Calculated properties

formula & symmetry & method & lowest ω$_{opt}$(Γ) (< 0 if imaginary) [cm⁻¹] \\
\hline
niobium indium nitride Nb$_{3}$InN & Cmcm & HSE & 95.78 \\
Sr$_{3}$SiH$_{2}$ & Cmcm & PET-OMat-S (machine-learned potential) & 56.56 \\